the reaction RuO2* → RuO* + O* on Ru(0001) precovered with 15.7 Si per nm², 1.02 nm² cell
functional: harmonic transition-state theory on r²SCAN+rVV10//rev-vdW-DF2
remark: the same calculation in rev-vdW-DF2 missed its lab check on clean surfaces' barriers; the layer is metastable; no saddle was found on the path
200 °C forward rate constant, log10(k/s⁻¹): 13.0
300 °C forward rate constant, log10(k/s⁻¹): 13.1
400 °C forward rate constant, log10(k/s⁻¹): 13.1
log10 of the reverse reaction rate per site in s⁻¹ at unit coverages and 300 °C: 8.2
log10 of the reactive sticking probability at 300 °C: 0.0